Calculated properties

When the interface between fcc Cu(111) and B32-type LiAl(110) (stack order bottom → top, 10:2 coincidence-lattice match, strained by at most 1.2%, twist angle 6° between consecutive crystals' close-packed rows) is calculated with r²SCAN (remark: an idealized interface), the interlayer distance, lower Cu to upper LiAl is 2.11 Å, the minimum Cu-Li interatomic distance, lower Cu to upper LiAl is 2.53 Å and the minimum Cu-Al interatomic distance, lower Cu to upper LiAl is 2.47 Å.

When the surface step CH₃C(C)C(CH₂)CH₃(ads) → CH₃C(C)C(CH)CH₃(ads) + H(ads) on CsCl-structured RuSi(110) with mixed Ru/Si termination is calculated with RPBE//rev-vdW-DF2 (remark: not checked against measurements), the ΔE_r (each adsorbed species calculated separately) is 0.53 eV.

We ran RPBE at r2SCAN's lattice on B on Si's site next to interstitial H in diamond cubic Si (Fd-3m) (charge 0, C3v symmetry, local vibrational mode: the highest of 3, an asymmetric B-H-Si stretch) (remark: rough, as the stretch pulls hard on its neighbours) and found that its harmonic frequency calculated in the 64-atom host supercell with one k-point is 1985 cm-1.

We ran HSE06-D3(BJ)//r2SCAN+rVV10 on the reaction [C4H7O2]* + HfCl4 → Cl* + [C4H7O2]HfCl3 at a full inhibitor layer of butanoic acid (bound by nPrCOOH + NH2* → C4H7O2* + NH3; 4.3 per nm²) on NH₂/NH-terminated amorphous Si₃N₄ (4.3 NH₂/nm², 4.3 NH/nm²) (simulation cell cross-section 1.16 nm²) (remark: not checked against measurements; a higher saddle may lie on the way; an unconfirmed saddle; its edge-sharing tetrahedra may be unusually reactive; one patch of a glass that a learned potential made; the slab has a lower form) and found that its transition-state energy relative to the separated reactants is 1.81 eV and its barrier height measured from the adsorbed state is 3.13 eV.

When MoCl5 adsorbed on a full inhibitor layer of ethanol (bound by EtOH + OH* → C2H5O* + H2O; 5.9 per nm²) on amorphous HfO2 with 6.7 OH per nm² (1.19 nm² cell, gas at 10 Pa) is calculated with transition-state theory on optB88-vdW//r2SCAN+rVV10 (remark: not checked against measurements; one patch of a glass that a learned potential made; with estimated vibrations), the log10 of the equilibrium fractional coverage of the molecular (non-dissociated) precursor state at 400 °C, ignoring its reactions is -6.7.

When gaseous [W(OH)5]2 is calculated with PBE0-D3(BJ) (remark: a ground state's spin is unsure), the closest W-O separation between the central atom and its ligands is 1.862 Å, the d_max(W-O), center to ligand is 2.173 Å, the IAO charge on the central W is 1.89 e, the Bader charge of the central W atom is 2.89 e and the M–M distance, where M is the central atom is 3.392 Å.

When Mn on Ga's site next to interstitial H in wurtzite GaN (P63mc) (charge 0, C3v symmetry, local vibrational mode: the highest of 3, mainly a stretch of N-H) is calculated with r²SCAN, the change in harmonic wavenumber upon deuteration at the defect's H site is -925.7 cm-1, the H/D wavenumber ratio in the harmonic approximation on deuteration of the defect is 1.374 and the Δω_harm (¹⁴N → ¹⁵N at an N site 1.02 Å from the defect H) is -6.4 cm-1.

When wurtzite AlN with Dy on 16.7% of the cation sites (stress-free, one quasi-random Al40Dy8N48 cell) is calculated with HSE, the longitudinal wave velocity along the c axis at constant electric displacement is 8.36 km/s.